First-principles data

tetragonal BiTl$_4$Sb$_3$ in I4/mmm, no. 139 | HSE06+D3(BJ) | calculated E$_{gap}$: 0.0 eV
orthorhombic Ir$_5$Ta$_3$ in Amm2, no. 38 | OFR2 | calculated E$_{gap}$: 0.0 eV